hexagonal Y2Ir6AlB3 (yttrium iridium aluminum boride) in P-6m2, No. 187 by rSCAN (remark: doubtful: it includes the strain energy of another functional's geometry) → YIr3B2–YIr3Al2 mixing energy (P6/mmm endmembers as reference) 52.86 meV atom⁻¹